Calculated properties

monoclinic Pd3Ag2Au6 (C2/m, No. 12) by r2SCAN → palladium 4d occupation number per atom 9.5, occupied Pd 4d band centre relative to EF -2.15 eV, silver 4d occupation number per atom 9.9, occupied Ag 4d band centre relative to EF -4.42 eV, gold 5d occupation number per atom 9.8, occupied Au 5d band centre relative to EF -4.16 eV
triclinic C6H12FeN8O8 (P-1, No. 2) by r²SCAN+rVV10 → shortest O–H bond length 0.97 Å, shortest C–H bond length 1.08 Å, shortest C–N bond length 1.16 Å, shortest O–N bond length 1.23 Å, shortest Fe–N bond length 1.88 Å